DFT results

Mg2Cd3SeTe4 (R3m), +1.6% biaxial strain in the (10-10) plane
functional: r2SCAN+rVV10
energy relative to the unstrained cell: 3.145 meV/atom
mean in-plane stress, positive in tension: 0.960 GPa

wurtzite zinc telluride, +4.5% uniaxial strain along [0001], other dimensions held
functional: PBEsol
energy relative to the unstrained cell: 14.90 meV/atom
uniaxial stress, positive in tension: 4.076 GPa

ordered Na0.5K0.5In0.5Ga0.5F3 (F-43m), +4.5% shear strain between [001] and [110]
functional: PBEsol
energy relative to the unstrained cell: 1.128 meV/atom
shear stress: 0.603 GPa

AuAlS2 (R-3m), -1% biaxial strain in the (0001) plane
functional: r2SCAN
energy relative to the unstrained cell: 1.930 meV/atom
mean in-plane stress, positive in tension: -1.548 GPa